DFT results

* freestanding (100)-oriented monoclinic ZrO2 (P21/c) thin film with a thickness of 6 cation layers, 1 O per face in a 28 Å² surface unit cell, each replaced with 2 F: r2SCAN+rVV10 (remark: not checked against measurements) surface energy (mean of both faces, relative to the crystal and free HF and H2O at 0 K) 0.5 J/m2, ΔE vs. bulk m-phase (P21/c) and free HF and H2O at 0 K 141.9 meV per cation, substitution energy per O replaced with 2 F, relative to the clean slab, with HF as reactant and H2O as by-product (negative if exothermic) -2.521 eV, vacuum-level difference ΔE_vac between the two sides (absolute value) 0.01 eV, Δ(E_vac − E_VBM) relative to the bare film (bulk VBM, mean of the two faces) 1.18 eV
* F-covered amorphous SiO2 (4.1 F atoms/nm²), ligand transfer F* + Hacac → acac* + HF, which hands acac to a top Si atom (originally bonded to 3 O and 1 F), periodic surface cell, 1.45 nm² in area: r2SCAN+rVV10 (remark: not checked against measurements; one patch of a glass that a learned potential made) E_ads before reaction (negative = bound) -0.69 eV, ΔE (separated reactants → separated products) 0.47 eV, reaction energy before product desorption, relative to the separated reactants 0.20 eV, E_des of the gaseous product 0.26 eV